compound	symmetry	method	width of the clear window above the lowest plasmon [eV]	width of the hyperbolic range of photon energy [eV]	chroma C*	lightness L*	redness a*	yellowness b*
Sc3TeSe3	I4132	r2SCAN	0.00	0.00	11	63	-11	-2
manganese niobium sulfide (MnNb3S6)	P6322	r2SCAN	0.75	0.13	1	68	0.00	-1
MgCuSn	F-43m	r2SCAN	0.02	0.00	39	55	23	-31